## Ba₂AuN (R-3m, no. 166)
HSE06 results
E$_{form}$: -0.51 eV atom⁻¹

## Y$_8$ON$_3$ (C222)
LDA results
remark: doubtful: it includes the strain energy of another functional's geometry
E$_{form}$: -1.66 eV atom⁻¹